First-principles data

harmonic transition-state theory on rev-vdW-DF2 run on reaction Zr(CH2)(CH3)Cp2* → Zr(CH3)Cp2* + CH2* on Al-terminated D023-ZrAl3(110) (remark: this method missed its lab check on barriers; the barrier may be too low, as DFT didn't follow the whole path) finished: log10 of the forward rate constant in s⁻¹ at 200 °C = 0.9, log10 of the forward rate constant in s⁻¹ at 300 °C = 3.1, log10 of the forward rate constant in s⁻¹ at 400 °C = 4.6, log10 of the reverse rate constant in s⁻¹ at 300 °C, per site at unit coverages = 0.8